First-principles data

* trigonal Bi$_{2}$YLi$_{3}$ (P-3m1): r2SCAN + SOC (remark: The undoped crystal's own electrons and holes change the coefficient by 10 μV/K or more up to 10²⁰ per cm³ at 300 K, up to 10²⁰ at 600 K and up to 10²⁰ at 900 K, and the second set's often at heavier doping and lower temperature too. Those values, of which some even have their sign reversed, hang on the overlap, and on giving electrons and holes the same relaxation time. r2SCAN can close a real gap. HSE06 gives these bands no gap) S$_{a}$ (undoped, 300 K) -29 μV K⁻¹, S$_{a}$ (undoped, 600 K) -45 μV K⁻¹, S$_{a}$ (undoped, 900 K) -49 μV K⁻¹, Seebeck coefficient along c at zero doping and T = 300 K 2 μV K⁻¹, Seebeck coefficient along c at zero doping and T = 600 K 15 μV K⁻¹, Seebeck coefficient along c at zero doping and T = 900 K 30 μV K⁻¹
* tetragonal NbCu$_{2}$NdSr$_{2}$O$_{8}$ (I4/mcm): DFT (r2SCAN) (remark: has imaginary modes) most negative vibrational frequency of the lattice -100 cm-1, max. phonon frequency 851 cm-1
* trigonal InYTeO$_{6}$ (P-31c), conduction-band electrons: r2SCAN + SOC thermoelectric power (TEP) at 300 K with doping of 1e+18 per cubic centimetre -382 μV K⁻¹, thermoelectric power (TEP) at 300 K with doping of 1e+19 per cubic centimetre -193 μV K⁻¹, thermoelectric power (TEP) at 300 K with doping of 1e+20 per cubic centimetre -57 μV K⁻¹
* monoclinic ordered Cd$_{0.5}$Zn$_{0.5}$Te (Cm), at 300 K: r2SCAN+rVV10 third- to second-order force ratio F$_{3}$/F$_{2}$ in percent at classical thermal displacements 23, % of heat-carrying phonon scattering from 4ph processes 23, off-diagonal contribution to lattice thermal conductivity in percent 2
* GeP3 (R-3m): HSE06 + SOC intrinsic σ/τ at 300 K 420 ×10¹⁸ per Ω m s, intrinsic σ/τ at 600 K 420 ×10¹⁸ per Ω m s, intrinsic σ/τ at 900 K 410 ×10¹⁸ per Ω m s
* tetragonal ordered Sr$_{0.5}$Ca$_{0.5}$S (P4/nmm), at 600 K: r2SCAN+rVV10 third- to second-order force ratio F$_{3}$/F$_{2}$ in percent at classical thermal displacements 23, % of heat-carrying phonon scattering from 4ph processes 15, off-diagonal contribution to lattice thermal conductivity in percent 4
* orthorhombic InNaBr$_{4}$ (P2$_{1}$2$_{1}$2$_{1}$): r2SCAN+rVV10 and r2SCAN elastic tensor component C$_{11}$ 28.0 GPa, elastic tensor component C$_{12}$ 10.5 GPa, elastic tensor component C$_{13}$ 9.5 GPa, elastic tensor component C$_{22}$ 22.7 GPa, elastic tensor component C$_{23}$ 9.4 GPa, elastic tensor component C$_{33}$ 19.3 GPa
* monoclinic V$_{2}$MnO$_{6}$ (C2/c): r2SCAN+U r.m.s. amplitude of vibration of manganese parallel to the a axis at 298 K 0.089 Å, rms displacement of Mn along the b axis at 298 K 0.118 Å, u$_{rms}$ of Mn along c at 298 K 0.099 Å, r.m.s. amplitude of vibration of vanadium parallel to the a axis at 298 K 0.091 Å, rms displacement of V along the b axis at 298 K 0.131 Å, u$_{rms}$ of V along c at 298 K 0.086 Å
* LaGdO3 (Pnma): hybrid DFT (HSE06) optical dielectric constant 4.09, real part of the refractive index 2.02, birefringence magnitude 0.061, optical reflectivity at photon energies below E$_{g}$ 0.114, electronic polarizability 9.56 Å³ per formula unit
* rhombohedral Ga$_{3}$In$_{14}$Pt$_{2}$O$_{8}$F$_{15}$ (R-3): DFT (r2SCAN) (remark: without LO-TO splitting) highest optical phonon frequency at Γ 677 cm-1
* orthorhombic Ga$_{4}$SrO$_{7}$ (Pmn2$_{1}$): DFT (r2SCAN) mean phonon frequency ⟨ω⟩ for Sr atoms 94 cm-1, mean phonon frequency ⟨ω⟩ for Ga atoms 252 cm-1, mean phonon frequency ⟨ω⟩ for O atoms 462 cm-1
* orthorhombic VIn$_{3}$F$_{6}$ (Pnnm): r2SCAN+U (remark: has imaginary modes) most negative vibrational frequency of the lattice -34 cm-1, max. phonon frequency 539 cm-1, maximum longitudinal phonon frequency at the Gamma point 534 cm-1